Simulation summary

When a tin atom occupying a gallium lattice site in V₃GaC₂ (P6₃/mmc) (1/8 substitution) is calculated with GGA-PBEsol, the density of states N(E) averaged over approximately E_F ± 0.4 eV is 0.560 states/eV per atom.